InGaSbAs [Pna2_1] | DFT-HSE06 | theoretical lowest direct bandgap: 0.61 eV | density: 5.56 g/cm^3
CaTi2O5 [Pmmn] | DFT-HSE06 | theoretical lowest direct bandgap: 4.83 eV
Bi24O32(BO4)(BO3) [R3] | DFT-r2SCAN | formation energy per atom: -1.38 eV per atom
Ir10Au22Be15 [P2/m], (001) slab | RPBE (remark: on (001), next to Au) | RPBE energy barrier for dissociative chemisorption of H2O(g): 2.16 eV | DFT-RPBE transition state energy for dissociative chemisorption of H2O: 2.16 eV | RPBE dissociative adsorption energy of H2O (adjacent fragments): 1.93 eV
Y5Pd14 [P-1], helium interstitial defect | DFT-r2SCAN | net spin moment change of the simulation cell after inserting one helium atom: 0.00 μB
Zr4Zn5Al9 [Cmmm] | DFT-r2SCAN | total magnetic moment per atom: 0.00 μ_B/atom
beryllium carbonate [P4_122] | DFT-r2SCAN | total magnetic moment per atom: 0.00 μ_B/atom
Tl3Ru4O14 [C2] | DFT-r2SCAN | K_0: 145 GPa
AcFeGe2O7 [P3_121] | r2SCAN+U | formation energy per atom: -2.31 eV per atom
LaMoB4 [Pbam], (110) surface | DFT-r2SCAN | E_surf: 2.10 J/m2
ordered NiGa0.5Al0.5 [P4/mmm], (110) slab | RPBE | H adsorption energy (RPBE): -0.19 eV | *CH3 adsorption energy ΔE from RPBE: 1.14 eV | RPBE ΔΔE_ads (H − CH3): -1.33 eV
Cu3SeI2 [Imm2], (031) slab | DFT-r2SCAN | E_surf: 0.18 J/m2
Ge7PoO16 [P2] | DFT-HSE06 | formation energy per atom: -1.53 eV per atom
LiCaLaWO6 [P2_1] | DFT-r2SCAN | atomic volume: 12.2 Å^3/atom
Rb4NaVWO4F8 [P2_1/m] | derived from HSE06, and from the study of self-trapping (r2SCAN+rVV10, with the carrier's self-interaction removed), with any spin-orbit correction | theoretical bandgap with any SOC correction, minus the depth of the hole polaron level: 2.09 eV
ordered Mg0.75Cd0.25Te [P-43m] | r2SCAN+rVV10 | atomic volume: 33.7 Å^3/atom